Calculated properties

* TiN(111), with a full layer of O in the places of the next N, and H on one O in three, carrying the product of O-H* + MoCl5 → O-MoCl4* + HCl, reaction MoCl4* + H2 → MoHCl3* + HCl, 0.93 nm² cell: rev-vdW-DF2//r2SCAN+rVV10 (remark: not checked against measurements; a higher saddle may lie on the way; an unconfirmed saddle; the precursor's own reaction is doubtful) transition-state energy (relative to the separated reactants) 0.96 eV
* Si$_{3}$N$_{4}$ with an amorphous structure, reaction Si-N + H2S → Si-SH + H-N of one molecule with one Si-N bond, attack at the Si of one SiN4 unit, 1.81 Å bond taken as typical, leaving N shared by 3 Si at 114° and 125° to this bond: PBE0-D3(BJ) on r2SCAN+rVV10 geometries (remark: barely checked against measurements; a learned potential made the glass; other bonds change too; probably about 0.2 eV too low, to judge by coupled cluster on molecules; the highest of 2 saddles; a higher saddle may lie on the way) transition-state energy (relative to the free gas and the empty glass) 4.28 eV
* amorphous GeS2, reaction Ge-S + H2O → Ge-OH + H-S of one molecule with one Ge-S bond, at one 2.15 Å bond picked for a low transition state, with the attacked Ge bonded to 3 S, and the leaving S to 2 Ge at an angle of 105° to the bond: r2SCAN+rVV10 (remark: barely checked against measurements; a learned potential made the glass; probably about 0.2 eV too low, to judge by coupled cluster on molecules; the attacked bond doesn't fully break) transition-state energy (relative to the free gas and the empty glass) -0.29 eV, activation barrier (from the molecule's lowest state beside the bond) 1.15 eV
* a-Al$_{2}$O$_{3}$ slab with 7.2 surface OH per nm², reaction [C4H9O3P]H* + MoF6 → [C4H9O3P]MoF5* + HF at a full inhibitor layer of butylphosphonic acid (bound by BuPO3H2 + OH* → PC4H10O3* + H2O; 5.4 per nm²), less one molecule per cell,, surface cell area 1.11 nm²: optB88-vdW//r2SCAN+rVV10 (remark: not checked against measurements; from a constrained structure, not a true saddle; one patch of a glass that a learned potential made; the reference layer relaxed to a lower form; the slab has a lower form) transition-state energy (relative to the separated reactants) -0.31 eV, activation barrier (from the adsorbed state) 0.58 eV
* bare W(110), reaction Hf(OtBu)4 → Hf(OtBu)3* + OtBu* (Hf(OtBu)4 = tetrakis(tert-butoxo)hafnium) at a full inhibitor layer of butanethiol (bound by BuSH → C4H9* + S* + ½ H2; 2.7 per nm²), less one molecule per cell,, 1.48 nm² cell: rev-vdW-DF2//r2SCAN+rVV10 (remark: not checked against measurements; from a constrained structure, not a true saddle; the inhibitors move aside, over an unknown barrier) transition-state energy (relative to the separated reactants) 0.37 eV, activation barrier (from the adsorbed state) 1.41 eV, shift of the transition-state energy by the inhibitor (inhibited less uninhibited surface, each at its best site) 2.61 eV
* amorphous HfO2 with 6.7 OH per nm², reaction [CH3O3S]* + HfCp(NMe2)3 → NMe2* + [CH3O3S]Hf(C5H5)(NMe2)2* (HfCp(NMe2)3 = (cyclopentadienyl)tris(dimethylamido)hafnium) at a full inhibitor layer of methanesulfonic acid (bound by MeSO3H + OH* → CH3SO3* + H2O; 4.2 per nm²), less one molecule per cell,, 1.19 nm² cell: rev-vdW-DF2//r2SCAN+rVV10 (remark: not checked against measurements; from a constrained structure, not a true saddle; one patch of a glass that a learned potential made; the reference layer relaxed to a lower form) transition-state energy (relative to the separated reactants) 1.08 eV, activation barrier (from the adsorbed state) 1.82 eV
* MgSiO$_{3}$ with an amorphous structure, reaction Si-O + H2O → Si-OH + H-O of one molecule with one Si-O bond, one bond chosen as representative, 1.62 Å long, coordination 4 O at the attacked Si and 2 Si at the leaving O, angle at that O 122°: rev-vdW-DF2 on r2SCAN+rVV10 geometries (remark: barely checked against measurements; a learned potential made the glass; other bonds change too; probably about 0.2 eV too low, to judge by coupled cluster on molecules; the search is unsure in glasses with a metal; the highest of 2 saddles; the attacked bond doesn't fully break) transition-state energy (relative to the free gas and the empty glass) 0.81 eV
* clean Ru(0001) surface, reaction MoO2Cl2 → MoO2Cl* + Cl* at a full inhibitor layer of acetylacetone (enol) (bound by Hacac → C5H7O2* + ½ H2; 2.5 per nm²), surface cell area 1.57 nm²: optB88-vdW//r2SCAN+rVV10 (remark: not checked against measurements; the top may be a constrained point on the way into the layer) transition-state energy (relative to the separated reactants) -0.57 eV
* clean Cu(111) surface, reaction [C6H13S]* + Hf(NMe2)4 → NMe2* + [C6H13S]Hf(NMe2)3 (Hf(NMe2)4 = tetrakis(dimethylamido)hafnium) at a full inhibitor layer of hexanethiol (bound by HexSH → C6H13S* + ½ H2; 6.1 per nm²), less one molecule per cell,, surface cell area 1.48 nm²: rev-vdW-DF2//r2SCAN+rVV10 (remark: not checked against measurements; from a constrained structure, not a true saddle) transition-state energy (relative to the separated reactants) 5.47 eV, activation barrier (from the adsorbed state) 5.98 eV
* a-SiO$_{2}$ slab with 4.1 surface OH per nm², reaction O-H* + Hf(OtBu)4 → O-Hf(OtBu)3* + tBuOH (Hf(OtBu)4 = tetrakis(tert-butoxo)hafnium) at a full inhibitor layer of butylphosphonic acid (bound by BuPO3H2 + OH* → PC4H10O3* + H2O; 3.4 per nm²), less one molecule per cell,, surface cell area 1.45 nm²: ωB97M-V//r2SCAN+rVV10 (remark: not checked against measurements; from a constrained structure, not a true saddle; one patch of a glass that a learned potential made; the slab has a lower form) transition-state energy (relative to the separated reactants) 0.21 eV, activation barrier (from the adsorbed state) 1.76 eV
* amorphous SiBCN with 8% H (modelled as Si28B24N54C8H10), reaction B-N + HF → B-F + H-N of one molecule with one B-N bond, lowest found in a search over such bonds: rev-vdW-DF2 on r2SCAN+rVV10 geometries (remark: barely checked against measurements; the glass is a bond-switching model; this glass's gap and easiest reactions may be those of defects; probably about 0.2 eV too low, to judge by coupled cluster on molecules; the molecule may have easier ways to react; the attacked bond doesn't fully break) transition-state energy (relative to the free gas and the empty glass) -0.49 eV
* clean Pt(111) surface, reaction Ru(tmm)(CO)3 → C7H5O3Ru* + H* (by C-H scission; Ru(tmm)(CO)3 = tricarbonyl(trimethylenemethane)ruthenium) at a full inhibitor layer of acetylacetone (enol) (bound by Hacac → C5H7O2* + ½ H2; 2.4 per nm²), surface cell area 1.67 nm²: r2SCAN+rVV10 (remark: not checked against measurements) transition-state energy (relative to the separated reactants) 2.05 eV, activation barrier (from the adsorbed state) 2.73 eV, shift of the transition-state energy by the inhibitor (inhibited less uninhibited surface, each at its best site) 5.08 eV, reaction energy (from the separated reactants to the adsorbed products) 1.14 eV
* hydrogenated amorphous silicon carbonitride (SiCN:H) with 39% H (modelled as Si36N22C28H54), reaction Si-N + H2S → Si-SH + H-N of one molecule with one Si-N bond, at one 1.79 Å bond picked for a low product, with the attacked Si bonded to 4 N, and the leaving N to 3 Si at angles of 112° and 127° to the bond: PBE0-D3(BJ) on r2SCAN+rVV10 geometries (remark: barely checked against measurements; the glass is a bond-switching model; probably about 0.2 eV too low, to judge by coupled cluster on molecules) transition-state energy (relative to the free gas and the empty glass) 3.83 eV, activation barrier (from the molecule's lowest state beside the bond) 4.28 eV
* bare Mo(110), reaction MoO2Cl2 → MoO2Cl* + Cl* at a full inhibitor layer of butylamine (bound by BuNH2 → C4H10N* + ½ H2; 5.9 per nm²), less one molecule per cell,, 1.54 nm² cell: r2SCAN+rVV10 (remark: not checked against measurements; from a constrained structure, not a true saddle; the inhibitors move aside, over an unknown barrier; the top may be a constrained point on the way into the layer) transition-state energy (relative to the separated reactants) 0.14 eV
* borophosphosilicate glass with three B and two P to 14 Si (modelled as Si28B6P4O75), reaction B-O + NH3 → B-NH2 + H-O of one molecule with one B-O bond, at one 1.38 Å bond picked for a low transition state, with the attacked B bonded to 3 O, and the leaving O to 1 B and 1 P at an angle of 140° to the bond: r2SCAN on r2SCAN+rVV10 geometries (remark: barely checked against measurements; the glass is a bond-switching model; other bonds change too; probably about 0.2 eV too low, to judge by coupled cluster on molecules) transition-state energy (relative to the free gas and the empty glass) 0.31 eV, activation barrier (from the molecule's lowest state beside the bond) 1.00 eV
* low-k organosilicate glass (SiCOH) with a 1:1 CH3:Si ratio (Si$_{22}$C$_{22}$O$_{33}$H$_{66}$ supercell), reaction Si-O + H2O → Si-OH + H-O of one molecule with one Si-O bond, one bond selected for low E$_{TS}$, r = 1.62 Å, θ(Si–O–Si) = 152°, nearest neighbors of attacked Si: 3 O and 1 C, of leaving O: 2 Si: PBE0-D3(BJ) on r2SCAN+rVV10 geometries (remark: barely checked against measurements; the glass is a bond-switching model; probably about 0.2 eV too low, to judge by coupled cluster on molecules) transition-state energy (relative to the free gas and the empty glass) 1.12 eV, activation barrier (from the molecule's lowest state beside the bond) 1.26 eV